Within LAK on r²SCAN geometries, an O atom (bonded to 1 In and 2 Ga; 3.94 Å from the defect) at interstitial H (charge +1; as a hydroxyl; nearest metals Ga at 2.4 Å, Ga at 2.5 Å, Ga at 2.6 Å, Ga at 3.0 Å and Ga at 3.4 Å) in indium gallium oxide (amorphous, 1 In per 5 Ga) (remark: such values missed their lab check; a learned potential made the glass) is found to have a C_Q (e²qQ/h) of ¹⁷O of 6.12 MHz.
Within LDA, Pca2₁ HfO$_2$ with 6.25% Li on cation sites, compensated by vacancies on 4.69% of O sites (fully relaxed, single Hf$_{30}$Li$_2$O$_{61}$ SQS) (remark: not checked against measurements; uncertain, as one strain is very soft) is found to have a VRH bulk modulus of 208 GPa and a G$_H$ of 91 GPa.